Crystal; System; Theory; Remark; Dissociation energy for loss of one atom as an isolated adatom [eV]
6-atom magnesium cluster on the bare (0001) face of β-Si3N4; lowest form found, unreacted with the surface; r²SCAN+rVV10; "this method missed its lab check; an atom lies within the surface; the intact adatom is only metastable; the surface is metastable, as it has a lower form; the flat form isn't level"; -0.85
6-atom Ir nanocluster on the CH3-capped Si(111) surface, one CH3 per top Si atom; lowest form found, unreacted with the surface; r²SCAN+rVV10; "this method missed its lab check; may include a change of the surface itself; an atom lies within the surface; a much lower form counts as reacted only by a slightly stretched bond; includes the cost of raising sunken adatoms to the surface; a larger cell may hold a lower, longer shape; rests on an intact structure that is metastable against reacting with the surface"; -0.07
cluster of 5 rhodium atoms on the (101) face of α-cristobalite SiO2 bearing 4.9 NH2 groups per square nanometer; lowest form found, unreacted with the surface; r²SCAN+rVV10; "this method missed its lab check; may include a change of the surface itself; rests on an intact structure that is metastable against reacting with the surface; the surface is metastable, as it has a lower form"; 1.57